Computed values

DFT (r2SCAN) predicts that fcc iridium (111) surface with one adsorbed sulfur atom per cell (102 Å² surface cell) has a mean Ir-S nearest-neighbour distance for bonds between added atoms and the substrate of 2.29 Å.